First-principles data

formula & symmetry & functional & remark & energy relative to the composition-weighted average of InGaP$_{2}$ and InGaAs$_{2}$ in their R$\bar{3}$m forms [meV/atom] \\
\hline
rhombohedral AsGa$_{2}$In$_{2}$P$_{3}$ & R3m & vdW-DF-cx & doubtful: it includes the strain energy of another functional's geometry & 4.619 \\